Simulation summary

| compound | symmetry | case | method | remark | highest optical phonon frequency at Γ [cm-1] |
|---|---|---|---|---|---|
| La6As3PSe2 | C2/m | - | DFT (PBEsol) | without LO-TO splitting | 234 |
| LaMgPS | R-3m | - | PET-MAD-S 1.6 (machine-learned potential) | without LO-TO splitting | 331 |
| Sn3Pb3Se5Te | P4mm | - | PET-OMAD-S (machine-learned potential) | without LO-TO splitting | 139 |
| Cu7PtIn | Imm2 | - | MACE-MPA-0 (machine-learned potential) | without LO-TO splitting | 205 |
| HfTi2SiC4 | P3m1 | - | PET-OMAD-S (machine-learned potential) | without LO-TO splitting | 804 |
| ZnFeIr2 | Fm-3m | - | DFT (PBEsol) | without LO-TO splitting | 229 |
| WAu5Pd2 | Fmmm | - | MACE-MPA-0 (machine-learned potential) | without LO-TO splitting | 166 |
| USn | R-3m | +2.4% uniaxial strain along [0001] | MACE-MPA-0 (machine-learned potential) | without LO-TO splitting | 133 |
| Ag3PSe4 | P-43m | - | MACE-MPA-0 (machine-learned potential) | without LO-TO splitting | 319 |
| TiNb3Co2Si4 | C2 | - | DFT (PBEsol) | without LO-TO splitting | 495 |
| SrRu2Pb2 | I4/mmm | - | DFT-LDA | without LO-TO splitting | 207 |
| Ca2MgRh2 | Immm | - | DFT (PBEsol) | without LO-TO splitting | 309 |